Calculated properties

r2SCAN on r2SCAN+rVV10 geometries predicts that a slab model of the monoclinic ZrO2 (-111) surface (P21/c, free-standing, 8 cation layers) (pristine surfaces, 2D lattice optimized, areas of the initial as-cut cell) (remark: not checked against measurements) has an E_surf (mean of both faces) of 1.13 J m⁻², an energy above the bulk monoclinic (P21/c) polymorph of 196.2 meV per cation and a magnitude of the vacuum-level step across the film of 0.00 eV.
PBEsol on r2SCAN geometries predicts that Ru interstitial in a-SiBCN with 8% H (q = +2, E_F = E_g/2 above the VBM, average of the lowest-energy sites of all cells) (remark: not checked against measurements; the glass is a bond-switching model; the guest binds to a flaw of the glass in some cells; the glass settled further in some cells) has a solution energy relative to bulk Ru of 2.23 eV and a solution energy relative to a free Ru atom of -5.54 eV.
HSE06 hybrid DFT predicts that As on Ga's site in zinc-blende GaAs (space group F-43m) (charge +1, spin 1/2, about Td symmetry, nucleus: Ga with 4 As at 2.45 to 2.46 Å, 4.63 Å from the atom with the most spin, mean of 12 alike) has a site spin magnetisation (Voronoi-cell integration) of 0.000 electrons.
HSE06 (relaxed in HSE06) gives interstitial O in amorphous In-Zn oxide (In:Zn = 1:3) (at a site where it rests at charge 0 as a peroxide ion, with O bonded to Zn at 2.07 Å, In at 2.28 Å, In at 2.41 Å, and O bonded to Zn at 2.05 Å, Zn at 2.10 Å, In at 2.22 Å, Fermi level at the conduction band minimum, against ½O2) (remark: a learned potential made the glass; not checked against measurements, and a related check on crystals missed; one site in one model; includes a lasting rearrangement of the glass) an E_form, charge state 0 of 0.80 eV.